Within optB88-vdW//rev-vdW-DF2, Al(CH3)3* on Ru(10-15) (remark: the same calculation in rev-vdW-DF2 missed its lab check; some starts fell apart, so it may be short-lived) is found to have an adsorption energy (negative if bound) of -2.61 eV and a formation energy (against Al(s), CH4(g) and H2(g)) of -0.79 eV.

The nitrogen recoil atom in AlN (aluminium nitride) (P63mc) (wurtzite structure, bonded to 4 Al, 192-atom cell at 0 K, kicked along [-1 0.57 0.43 0.55], 33° from pointing at a bonded neighbour, on a line that passes 1.0 Å from the Al atom 1.6 Å ahead, one trajectory after a recoil of 20.6 eV) was studied in r²SCAN molecular dynamics, where its number of vacant Al sites left equals 0.00, its number of vacant N sites left equals 1, its number of atoms left out of place (interstitial, shifted or on another element's site) equals 2, its number of atoms that took a like atom's site equals 0.00 and its final distance of the struck atom from its site equals 4.4 Å.